DFT results

the aqueous cleavage of the Ge-S bond of GeH2(OH)-SGeH3 (a cluster model of GeS2) by water (3 further explicit waters, in pure water, associative path) was studied in PBE0-D3(BJ)/SMD//B3LYP-D4 (remark: this method missed its lab check; in ωB97M-V/SMD it lies below a neighboring minimum, so is no barrier from that side), where its relative Gibbs free energy of TS1 (Ge-O bond forming and 2 H transfers, 25 °C, separated reactants set to zero) equals 75.9 kJ mol⁻¹.
Within LC-ωPBE-D3(BJ)/SMD//B3LYP-D4, H3O⁺-assisted hydrolysis of SiF3–OSiH3 (a cluster mimicking SiO2) at the Si–O bond in water (no additional explicit waters, 1 M etchant, associative pathway) (remark: this method missed its lab check; with so few waters the separated reactants lie too high, so the etchant seems too reactive) is found to have a Gibbs free energy difference ΔG at 25 °C of transition state 1 (Si-O formation accompanied by H transfer) with respect to the sum of the isolated reactants of 113.3 kJ mol⁻¹, a Gibbs free energy of the intermediate (adduct) relative to the separated reactants at 25 °C of 69.3 kJ mol⁻¹, a ΔG_TS2 (Si-O breaking + H transfer, T = 25 °C, relative to the free reactants) of 112.6 kJ mol⁻¹ and a Gibbs energy ΔG of the post-reactive complex relative to the reactants at infinite separation (25 °C) of 51.7 kJ mol⁻¹.
Within r2SCAN-D4/SMD//B3LYP-D4, hydrolytic Si–F bond cleavage by aqueous acid (H3O⁺) in the Si(SiH3)3–F cluster model of halogen-etched Si (4 additional explicit H₂O, etchant at 1 mol L⁻¹, associative reaction path) (remark: this method missed its lab check; no saddle was found, so a constrained structure stands in for it; probably too high, as the hydronium must stay beside the bond) is found to have a free energy of the Si–O bond-forming transition state TS1 relative to the isolated reactants at 25 °C of 77.3 kJ mol⁻¹.
Within ωB97M-V/C-PCM//B3LYP-D4, the oxidation of the Ge–Se bond in the GeSe cluster model GeH2(OH)-SeGeH3 by H2O2 in aqueous solution (reactants plus 3 explicit H2O, etchant conc. 1 M, multistep oxidative route) (remark: this method missed its lab check; probably too high, as this functional overestimates saddles with a long O-O bond) is found to have a ΔG‡(TS1) vs. separated reactants, Se-O forms, O-O breaks, 2 H transfers, 25 °C of 142.2 kJ mol⁻¹.
the reaction of F⁻ with SiF3-CH2NH2 in water that breaks the Si-C bond (cluster model of an as-made or post-plasma low-k film) (3 additional explicit H₂O, etchant at 1 mol L⁻¹, associative reaction path) was studied in ωB97M-V/SMD//B3LYP-D4 (remark: this method missed its lab check; no saddle was found, so a constrained structure stands in for it), where its Gibbs free energy difference ΔG at 25 °C of transition state 1 (Si-O formation accompanied by H transfer) with respect to the sum of the isolated reactants equals 44.8 kJ mol⁻¹.
Within LC-ωPBE-D3(BJ)/SMD//B3LYP-D4, Si–C bond breaking by OH⁻ ions in aqueous solution for SiF3–CH2F, a cluster model of an unexposed or plasma-treated low-k dielectric film (3 additional explicit H₂O, etchant at 1 mol L⁻¹, associative reaction path) (remark: this method missed its lab check; no saddle was found, so a constrained structure stands in for it) is found to have a Gibbs free energy difference ΔG at 25 °C of transition state 1 (Si-O formation accompanied by H transfer) with respect to the sum of the isolated reactants of 37.5 kJ mol⁻¹.
Within r2SCAN-D4/SMD//B3LYP-D4, the aqueous cleavage of the Si-H bond of Si-H on the dimer of a nine-atom cage cut from Si(100) and capped with H (a cluster model of silicon) by HF2⁻ with NH4⁺ (3 more waters included explicitly, 1 mol dm⁻³ etchant with its components already associated, proceeds associatively) (remark: this method missed its lab check; the vibrations don't confirm a saddle) is found to have a relative Gibbs free energy of TS1 (Si-F bond forming and 2 H transfers, 25 °C, separated reactants set to zero) of 87.3 kJ mol⁻¹.
the aqueous cleavage of the Si-O bond of Si(OH)3-OSi(OH)3 (a cluster model of SiO2) by water (6 further explicit waters, in pure water, associative path) was studied in ωB97M-V/SMD//B3LYP-D4 (remark: this method missed its lab check; in ωB97M-V/SMD it lies below a neighboring minimum, so is no barrier from that side), where its free energy of the Si–O bond-forming transition state TS1 relative to the isolated reactants at 25 °C equals 38.2 kJ mol⁻¹, its Gibbs free energy change from the isolated reactants to the second transition state (hydrogen transfer) at 25 °C equals 60.1 kJ mol⁻¹, its G(TS3, H transfer) − G(isolated reactants) at 25 °C equals 62.3 kJ mol⁻¹ and its Gibbs free energy of the fourth transition state (Si-O bond cleavage) relative to the separated reactants at 25 °C equals 57.8 kJ mol⁻¹.
the Si–N scission of a water-solvated silicon nitride cluster (Si(NH2)F2-NH2) by HF in combination with the H3O⁺ cation (3 more waters included explicitly, 1 mol dm⁻³ etchant with its components already associated, proceeds associatively) was studied in PBE0-D3(BJ)/SMD//B3LYP-D4 (remark: this method missed its lab check), where its Gibbs free energy difference ΔG at 25 °C of transition state 1 (Si-F formation accompanied by H transfer) with respect to the sum of the isolated reactants equals 16.4 kJ mol⁻¹.
Within PBE0-D3(BJ)/SMD//B3LYP-D4, the splitting of the silicon model compound SiF3-SiH2SiH3 at the Si-Si bond by the F⁻ anion in water (3 additional explicit H₂O, etchant at 1 mol L⁻¹, associative reaction path) (remark: this method missed its lab check; no saddle was found, so a constrained structure stands in for it) is found to have a free energy of the Si–F bond-forming transition state TS1 relative to the isolated reactants at 25 °C of 29.4 kJ mol⁻¹.
Within r2SCAN-D4/SMD//B3LYP-D4, the oxidation of the Si–H bond of SiF3-H in aqueous H2O2/HCl solution (+3 explicit H2O, [preassociated etchant] = 1 M, stepwise oxidation) (remark: this method missed its lab check; in ωB97M-V/SMD it lies below a neighboring minimum, so is no barrier from that side) is found to have a Gibbs free energy difference ΔG at 25 °C of transition state 1 (Si-O formation accompanied by H transfer) with respect to the sum of the isolated reactants of 30.9 kJ mol⁻¹.
the aqueous cleavage of the Ge-O bond of Ge(OH)F2-OSiH3 (a cluster model of SiGe's oxide) by HF with H3O⁺ (3 further explicit waters, etchant at 1 mol/L, its parts already together, associative path) was studied in LC-ωPBE-D3(BJ)/SMD//B3LYP-D4 (remark: this method missed its lab check; in ωB97M-V/SMD it lies below a neighboring minimum, so is no barrier from that side), where its Gibbs free energy difference ΔG at 25 °C of transition state 1 (Ge-F formation accompanied by H transfer) with respect to the sum of the isolated reactants equals 32.9 kJ mol⁻¹ and its Gibbs free energy of TS3 (2 H transfers) relative to the separated reactants at 25 °C equals -6.9 kJ mol⁻¹.